Computed values

At the harmonic transition-state theory on optB88-vdW//rev-vdW-DF2 level, dissociation of adsorbed Si3H8 into SiH3SiH2SiH2* and H* on Si-terminated CoSi2(111) bearing 1.8 PF3 per nm² (1.12 nm² surface supercell) (remark: the same calculation in rev-vdW-DF2 missed its lab check on clean surfaces' barriers) shows a log10 of the rate constant of the forward reaction in s⁻¹ at 200 °C of 5.7, a log10 of the rate constant of the forward reaction in s⁻¹ at 300 °C of 6.8, a log10 of the rate constant of the forward reaction in s⁻¹ at 400 °C of 7.6, a log₁₀(k_−1/s⁻¹), reverse step, per site with θ = 1 for each reacting adsorbate, T = 300 °C of 2.9 and a decadic logarithm of the reactive sticking coefficient at 300 °C in the absence of blocking by the layer of -3.3.
According to harmonic transition-state theory on RPBE//rev-vdW-DF2, the reaction Rh(MeCp)(chd)* → Rh(MeCp)* + chd* on Rh(111) precovered with 1.3 (MeCp) per nm² (1.57 nm² cell, chd: 1,3-cyclohexadiene) (remark: the barrier may be too high, as the path starts above the reactants' lowest state; the saddle is mainly another motion than the bond's breaking; may be too fast, as any rise to the separated fragments isn't counted; the reactant is unbound in this method, so this means little) has a log10 of the rate constant of the forward reaction in s⁻¹ at 200 °C of -4.8, a log10 of the rate constant of the forward reaction in s⁻¹ at 300 °C of -1.8 and a log10 of the rate constant of the forward reaction in s⁻¹ at 400 °C of 0.2.
At the harmonic transition-state theory on optB88-vdW//rev-vdW-DF2 level, the reaction Al(hfac)(CH3)* → Al(hfac)* + CH3* on Al/Cu-terminated θ-CuAl2(101) (hfac: hexafluoroacetylacetonate) (remark: the same calculation in rev-vdW-DF2 missed its lab check on barriers) shows a log10 of the rate constant of the forward reaction in s⁻¹ at 200 °C of 2.8, a log10 of the rate constant of the forward reaction in s⁻¹ at 300 °C of 4.5, a log10 of the rate constant of the forward reaction in s⁻¹ at 400 °C of 5.7 and a log₁₀(k_−1/s⁻¹), reverse step, per site with θ = 1 for each reacting adsorbate, T = 300 °C of 10.1.
At the harmonic transition-state theory on optB88-vdW//rev-vdW-DF2 level, HCHO(ads) → CH2(ads) + O(ads) on chd-precovered (1.9 nm⁻²) Ru(0001) (1.59 nm² cell, chd: 1,3-cyclohexadiene) (remark: the same calculation in rev-vdW-DF2 missed its lab check on clean surfaces' barriers) shows a log10 of the rate constant of the forward reaction in s⁻¹ at 200 °C of 3.9, a log10 of the rate constant of the forward reaction in s⁻¹ at 300 °C of 5.5, a log10 of the rate constant of the forward reaction in s⁻¹ at 400 °C of 6.7 and a log₁₀(k_−1/s⁻¹), reverse step, per site with θ = 1 for each reacting adsorbate, T = 300 °C of -3.8.
At the harmonic transition-state theory on rev-vdW-DF2 level, the reaction Ir(acac)3* → Ir(acac)2* + acac* on Ir(111) precovered with 11.2 Al per nm² (1.61 nm² cell, acac: acetylacetonate) (remark: this method missed its lab check on clean surfaces' barriers; the surface itself rearranges; the layer rearranges into a higher form than its reference, and a lower one may exist; the search may have missed a lower arrangement of the layer; DFT didn't follow the whole path; may be too fast, as any rise to the separated fragments isn't counted) shows a log10 of the rate constant of the forward reaction in s⁻¹ at 200 °C of 8.9, a log10 of the rate constant of the forward reaction in s⁻¹ at 300 °C of 9.7, a log10 of the rate constant of the forward reaction in s⁻¹ at 400 °C of 10.2 and a log10 of the reaction probability per gas-surface collision at 300 °C of 0.0.
At the harmonic transition-state theory on RPBE//rev-vdW-DF2 level, the reaction N2H4* → 2 NH2* on Mo(321) precovered with 1.2 PhEt per nm² (1.67 nm² cell, PhEt: ethylbenzene) shows a log10 of the rate constant of the forward reaction in s⁻¹ at 200 °C of 12.9, a log10 of the rate constant of the forward reaction in s⁻¹ at 300 °C of 13.0, a log10 of the rate constant of the forward reaction in s⁻¹ at 400 °C of 13.1 and a log₁₀(k_−1/s⁻¹), reverse step, per site with θ = 1 for each reacting adsorbate, T = 300 °C of -20.9.
At the harmonic transition-state theory on rev-vdW-DF2 level, the reaction Al(CH3CH(CH2)CH3)3* → Al(CH3CH(CH2)CH3)2* + CH3CH(CH2)CH3* on Al-terminated RuAl(100) precovered with 1.2 chd per nm² (1.61 nm² cell, chd: 1,3-cyclohexadiene) (remark: this method missed its lab check on clean surfaces' barriers; the path may rise further; only an estimate, as no saddle converged; may be too fast, as any rise to the separated fragments isn't counted) shows a log10 of the rate constant of the forward reaction in s⁻¹ at 200 °C of 10.8, a log10 of the rate constant of the forward reaction in s⁻¹ at 300 °C of 11.0 and a log10 of the rate constant of the forward reaction in s⁻¹ at 400 °C of 11.1.
According to harmonic transition-state theory on RPBE//rev-vdW-DF2, SiHCl3* → SiCl3* + H* on Si-terminated C54-TiSi2(111) with preadsorbed CH3CH(CH3)O at 4.4 nm⁻² (1.36 nm² surface supercell) (remark: the surface itself rearranges; the layer rearranges into a lower form than its reference; the layer has a lower arrangement that the search missed; the barrier may be too high, as the path starts above the reactants' lowest state; counts from the reactant's rearranged layer; the top may be too high, as its layer is in a higher form than the reactant's; the search may have missed a lower arrangement of the layer; the barrier may be too low, as DFT didn't follow the whole path; may be too fast, as any rise to the separated fragments isn't counted; the reactant is unbound in this method, so this means little) has a log10 of the rate constant of the forward reaction in s⁻¹ at 200 °C of -10.6, a log10 of the rate constant of the forward reaction in s⁻¹ at 300 °C of -6.5 and a log10 of the rate constant of the forward reaction in s⁻¹ at 400 °C of -3.6.
According to harmonic transition-state theory on r2SCAN+rVV10//rev-vdW-DF2, hydrogen loss from adsorbed CH3CHCHC (CH3CHCHC* → CH2CHCHC* + H*) on the Ni/Si-terminated NiSi(010) slab with bulk axes b < a < c (remark: the same calculation in rev-vdW-DF2 missed its lab check on barriers) has a log10 of the rate constant of the forward reaction in s⁻¹ at 200 °C of 2.2, a log10 of the rate constant of the forward reaction in s⁻¹ at 300 °C of 4.1, a log10 of the rate constant of the forward reaction in s⁻¹ at 400 °C of 5.5 and a log₁₀(k_−1/s⁻¹), reverse step, per site with θ = 1 for each reacting adsorbate, T = 300 °C of 2.8.
At the harmonic transition-state theory on r2SCAN+rVV10//rev-vdW-DF2 level, the dissociation of adsorbed SiFI into adsorbed SiI and F on Mo/Si-terminated tetragonal MoSi2(110) (remark: the same calculation in rev-vdW-DF2 missed its lab check on barriers; only an estimate, as no saddle converged) shows a log10 of the rate constant of the forward reaction in s⁻¹ at 200 °C of 0.3, a log10 of the rate constant of the forward reaction in s⁻¹ at 300 °C of 2.5, a log10 of the rate constant of the forward reaction in s⁻¹ at 400 °C of 4.0 and a log₁₀(k_−1/s⁻¹), reverse step, per site with θ = 1 for each reacting adsorbate, T = 300 °C of 4.4.
According to harmonic transition-state theory on r2SCAN+rVV10//rev-vdW-DF2, the reaction Al(dmap)Cl2* → AlCl2* + dmap* on Al-terminated NiAl(100) (dmap: 1-dimethylamino-2-propoxide) (remark: the same calculation in rev-vdW-DF2 missed its lab check on barriers; only an estimate, as no saddle converged; further bonds break past the saddle) has a log10 of the rate constant of the forward reaction in s⁻¹ at 200 °C of -3.2, a log10 of the rate constant of the forward reaction in s⁻¹ at 300 °C of -0.2, a log10 of the rate constant of the forward reaction in s⁻¹ at 400 °C of 2.0, a log₁₀(k_−1/s⁻¹), reverse step, per site with θ = 1 for each reacting adsorbate, T = 300 °C of 2.2 and a log10 of the reaction probability per gas-surface collision at 300 °C of 0.0.
At the harmonic transition-state theory on rev-vdW-DF2 level, the reaction HfCp2Cl2* → HfCpCl2* + (Cp)* on Hf/N-terminated HfN(100) (remark: this method missed its lab check on barriers; DFT didn't follow the whole path) shows a log10 of the rate constant of the forward reaction in s⁻¹ at 200 °C of 11.9, a log10 of the rate constant of the forward reaction in s⁻¹ at 300 °C of 11.9, a log10 of the rate constant of the forward reaction in s⁻¹ at 400 °C of 11.9, a log₁₀(k_−1/s⁻¹), reverse step, per site with θ = 1 for each reacting adsorbate, T = 300 °C of -2.4 and a log10 of the reaction probability per gas-surface collision at 300 °C of 0.0.